First-principles data

Within rev-vdW-DF2, the reaction CH3NH2* → CH2NH2* + H* on Sc/Si-terminated ScSi(010) (axes c < a < b) (remark: this method missed its lab check) is found to have an energy of the transition state relative to the gas-phase reactant of 0.01 eV. Within harmonic transition-state theory on optB88-vdW//rev-vdW-DF2, the reaction Ni(CH2CHCH2)(Cp)* → Ni(CH2CHCH2)* + (Cp)* on Ni/Si-terminated NiSi(010) (axes b < a < c) (remark: the same calculation in rev-vdW-DF2 missed its lab check on barriers; the path may rise further; only an estimate, as no saddle converged) is found to have a log10 of the forward rate constant in s⁻¹ (200 °C) of 11.5, a log10 of the forward rate constant in s⁻¹ (300 °C) of 11.6, a log10 of the forward rate constant in s⁻¹ (400 °C) of 11.8, a log10 of the backward rate constant in s⁻¹ (300 °C, per site at unit coverages) of -5.0 and a log10 of the reaction probability per collision from the gas (300 °C) of 0.0. An ordered monolayer of the alkyne C8H6 (Ge-H* + R-C≡CH → Ge-CH=CHR*, R = phenyl) on H-passivated Ge(100)-2×1 surface with H–Ge–Ge–H dimers (surface density 3.13 molecules per nm², 2 in each cell) was studied in r²SCAN+rVV10 on rev-vdW-DF2 geometries (remark: this kind of calculation missed its lab check; such changes were mostly too negative), where its change in work function on coating (the step in the vacuum level, with no band bending) equals -0.79 eV. Within r²SCAN+rVV10, Ge-substituted Pca2₁ ZrO₂, 6.25% of cation sites ((001)-oriented film at -2% biaxial strain, single Zr₃₀Ge₂O₆₄ special quasirandom structure) is found to have a mean Born effective charge of Ge of 4.48 e, a mean Born effective charge of Zr of 5.36 e and a mean Born effective charge of O of -2.65 e.